First-principles data

With PET-OMAD-S (machine-learned potential), we obtain for ZnGePAs (space group R3m) (remark: metallic, and in good metals electrons carry most of the heat; the lattice part leaves out scattering by electrons, so may be too high) a softest optical mode frequency at q = 0 (negative if unstable) of 64.01 1/cm, an orientation-averaged phonon thermal conductivity at room temperature of 18.35 W/(m·K), a κL perpendicular to c at room temperature of 21.86 W/(m·K), a lattice thermal conductivity parallel to c (300 K) of 11.34 W/(m·K) and a direction-averaged lattice contribution to the thermal conductivity at room temperature with every element isotopically pure of 19.36 W/(m·K). With SevenNet-l3i5 (machine-learned potential), we obtain for ordered Mg0.25Zn0.75Te0.5S0.25Se0.25 (space group Amm2) a heat of formation of -0.71 eV per atom. With r2SCAN meta-GGA, we obtain for ordered SnS0.5Se1.5 (space group C2) a heat of formation of -0.40 eV per atom. With GGA-PBEsol, we obtain for gallium monoxide (GaO) (space group Imm2) (-0.5% uniaxial strain parallel to [010]) a softest optical mode frequency at q = 0 (negative if unstable) of 142.5 1/cm, an average high-frequency dielectric constant of 4.565 and a long-wavelength index of refraction (isotropic average) of 2.136. Calculations on ordered Hg0.75Zn0.25S0.75Se0.25 (space group Pm) with GGA-PBEsol yield a G_Hill of 17.89 GPa, a Hill-averaged Young's modulus of 48.85 GPa, a max. Γ phonon freq. (computed cell) of 300.1 1/cm, a Poisson's ratio (Hill) of 0.365, a longitudinal sound velocity vl (polycrystalline) of 3.431 km/s and an aggregate shear-wave velocity VS of 1.582 km/s. With HSE06 hybrid DFT, we obtain for YZrIr2Al (space group I-4m2) (-2.4% uniaxial strain along [001]) a softest optical mode frequency at q = 0 (negative if unstable) of 85.20 1/cm. With GGA-PBEsol, we obtain for Rb2AuCuSe2 (space group C2/m) a calculated Eg of 1.29 eV. Calculations on calcium peroxide (CaO2) (space group Immm) (pressure: 5 GPa) with HSEsol yield a calculated Eg of 3.98 eV.